binary-encounter-Bethe (BEB) theory on G0W0 levels//ωB97X-D3(BJ) run on gaseous SnH2(NHMe2), name: (dimethylamine)dihydridotin (remark: not checked against measurements) finished: electron-impact ionization rate coefficient (Maxwellian electrons, kT = 2 eV) = 1.3e-15 m³/s, electron-impact ionization rate coefficient (Maxwellian electrons, kT = 3 eV) = 6.8e-15 m³/s, electron-impact ionization rate coefficient (Maxwellian electrons, kT = 5 eV) = 3.2e-14 m³/s, electron-impact ionization rate coefficient (Maxwellian electrons, kT = 10 eV) = 1.3e-13 m³/s
binary-encounter-Bethe (BEB) theory on G0W0 levels//ωB97X-D3(BJ) run on gaseous Hf(OtBu)2, name: bis(tert-butoxo)hafnium (remark: not checked against measurements) finished: electron-impact ionization rate coefficient (Maxwellian electrons, kT = 2 eV) = 2.7e-15 m³/s, electron-impact ionization rate coefficient (Maxwellian electrons, kT = 3 eV) = 1.2e-14 m³/s, electron-impact ionization rate coefficient (Maxwellian electrons, kT = 5 eV) = 5.7e-14 m³/s, electron-impact ionization rate coefficient (Maxwellian electrons, kT = 10 eV) = 2.5e-13 m³/s
binary-encounter-Bethe (BEB) theory on G0W0 levels//ωB97X-D3(BJ) run on gaseous AlMe3(thf), name: trimethyl(tetrahydrofuran)aluminium (remark: not checked against measurements) finished: electron-impact ionization rate coefficient (Maxwellian electrons, kT = 2 eV) = 6.8e-16 m³/s, electron-impact ionization rate coefficient (Maxwellian electrons, kT = 3 eV) = 5.4e-15 m³/s, electron-impact ionization rate coefficient (Maxwellian electrons, kT = 5 eV) = 3.5e-14 m³/s, electron-impact ionization rate coefficient (Maxwellian electrons, kT = 10 eV) = 1.8e-13 m³/s
binary-encounter-Bethe (BEB) theory on G0W0 levels//ωB97X-D3(BJ) run on gaseous PMe2(OiPr), name: isopropoxydimethylphosphine (remark: not checked against measurements) finished: electron-impact ionization rate coefficient (Maxwellian electrons, kT = 2 eV) = 5.5e-16 m³/s, electron-impact ionization rate coefficient (Maxwellian electrons, kT = 3 eV) = 4.2e-15 m³/s, electron-impact ionization rate coefficient (Maxwellian electrons, kT = 5 eV) = 2.7e-14 m³/s, electron-impact ionization rate coefficient (Maxwellian electrons, kT = 10 eV) = 1.4e-13 m³/s
binary-encounter-Bethe (BEB) theory on G0W0 levels//ωB97X-D3(BJ) run on gaseous InCl2(NEt2), name: dichloro(diethylamido)indium (remark: not checked against measurements) finished: electron-impact ionization rate coefficient (Maxwellian electrons, kT = 2 eV) = 5.7e-16 m³/s, electron-impact ionization rate coefficient (Maxwellian electrons, kT = 3 eV) = 4.8e-15 m³/s, electron-impact ionization rate coefficient (Maxwellian electrons, kT = 5 eV) = 3.2e-14 m³/s, electron-impact ionization rate coefficient (Maxwellian electrons, kT = 10 eV) = 1.7e-13 m³/s
binary-encounter-Bethe (BEB) theory on G0W0 levels//ωB97X-D3(BJ) run on gaseous CoCl3, name: cobalt trichloride (remark: not checked against measurements) finished: electron-impact ionization rate coefficient (Maxwellian electrons, kT = 2 eV) = 1.9e-16 m³/s, electron-impact ionization rate coefficient (Maxwellian electrons, kT = 3 eV) = 2e-15 m³/s, electron-impact ionization rate coefficient (Maxwellian electrons, kT = 5 eV) = 1.5e-14 m³/s, electron-impact ionization rate coefficient (Maxwellian electrons, kT = 10 eV) = 8.4e-14 m³/s
binary-encounter-Bethe (BEB) theory on G0W0 levels//ωB97X-D3(BJ) run on gaseous GaMe(NH3), name: ammine(methyl)gallium (remark: not checked against measurements) finished: electron-impact ionization rate coefficient (Maxwellian electrons, kT = 2 eV) = 1.1e-15 m³/s, electron-impact ionization rate coefficient (Maxwellian electrons, kT = 3 eV) = 5.5e-15 m³/s, electron-impact ionization rate coefficient (Maxwellian electrons, kT = 5 eV) = 2.4e-14 m³/s, electron-impact ionization rate coefficient (Maxwellian electrons, kT = 10 eV) = 9.4e-14 m³/s
binary-encounter-Bethe (BEB) theory on G0W0 levels//ωB97X-D3(BJ) run on gaseous Co(NH2)(chd), name: amido(1,3-cyclohexadiene)cobalt (remark: not checked against measurements; a ground state's spin is unsure) finished: electron-impact ionization rate coefficient (Maxwellian electrons, kT = 2 eV) = 1.1e-15 m³/s, electron-impact ionization rate coefficient (Maxwellian electrons, kT = 3 eV) = 6.6e-15 m³/s, electron-impact ionization rate coefficient (Maxwellian electrons, kT = 5 eV) = 3.4e-14 m³/s, electron-impact ionization rate coefficient (Maxwellian electrons, kT = 10 eV) = 1.6e-13 m³/s